Simulation summary

Formula  System  Method  Remark  Eb = (E_slab + n E_atom − E_cluster/slab)/n [eV]
Nb_3 supported on Si(100)(2×1)-H, two H per dimer (one on each dimer atom)  lowest-energy structure found, surface reactions included  rev-vdW-DF2  the same calculation in r2SCAN+rVV10 missed its lab check; an atom lies within the surface; it reacts with the surface, and a lower structure may well be missing; the program warned about an electronic state  5.86